formula  system  functional  remark  lattice thermal conductivity κL at 200 K [W/mK]  lattice thermal conductivity κL at 400 K [W/mK]  lattice thermal conductivity κL at 600 K [W/mK]
4H-silicon carbide  niobium incorporated on the silicon sublattice, 4H phase, silicon k position, q = +1, 1×10²⁶ defects/m³, orientation-averaged, no scattering by free electrons or holes  PBEsol (partly with r²SCAN force constants) + T-matrix and Boltzmann transport  the same calculation in r2SCAN missed its lab check on dopants that give free carriers; the defect's scattering is probably a little low; from a small supercell, whose images affect the defect strongly  249  120  82.9